Simulation summary

According to transition-state theory on optB88-vdW//r²SCAN+rVV10, tris(tert-butoxy)(hydroxy)silane adsorbed on OH-terminated amorphous SiO₂ (4.1 OH nm⁻²) (cell footprint 1.45 nm²) (remark: not checked against measurements; one patch of a glass that a learned potential made; the slab has a lower form) has a Arrhenius activation energy of molecular desorption (250 °C) of 1.78 eV, a log10 of the rate constant of molecular desorption in s⁻¹ (150 °C) of -1.4, a log10 of the rate constant of molecular desorption in s⁻¹ (250 °C) of 2.7, a log10 of the rate constant of molecular desorption in s⁻¹ (350 °C) of 5.4 and a log10 of the rate constant of molecular desorption in s⁻¹ (450 °C) of 7.4.

At the HSE06-D3(BJ)//r²SCAN+rVV10 level, the etch step (*N)2(*NH)SiF + H2O(g) → (*N)(*NH)SiF(OH) + *NH (H2O breaking the Si-N back bond (to *N)) on β-Si₃N₄(0001) slab capped with 6.0 OH/nm² and 6.0 NH/nm² (computational cell spanning 1.50 nm² in the surface plane) (remark: not checked against measurements; the surface is metastable, as it has a lower form) shows an adsorption energy before reaction (negative if bound) of -0.53 eV, a reaction energy (from the separated reactants to the product) of 0.50 eV and a reaction energy (from the separated reactants to the product, at the best site found) of 0.14 eV.

At the LC-ωPBE-D3(BJ)/SMD//B3LYP-D4 level, aqueous Si–O bond cleavage by H2O, assisted by HF, in the low-k organosilicate model cluster Si(CH₃)(OH)₂-OSiH₃ (with 3 extra water molecules treated explicitly, 1 mol L⁻¹ etchant, direct pathway involving no adduct) (remark: this method missed its lab check; the change with temperature is unreliable) shows a log10 of the Eyring rate per bond in s⁻¹ (80 °C, 1 mol/L of etchant) of -2.9.

According to CCSD(T)//ωB97X-D3(BJ), the gas-phase dissociative electron attachment e⁻ + TaCl(OH) → TaCl⁻ + OH (remark: not checked against measurements; includes a large, rough spin-orbit shift; a ground state's spin is unsure) has a thermochemical threshold energy at 0 K of 4.41 eV.